Formula	Symmetry	Functional	Average DOS within approximately ±0.4 eV of the Fermi level [states/eV per atom]
ZnPd2Pt9	#123	HSE06	0.881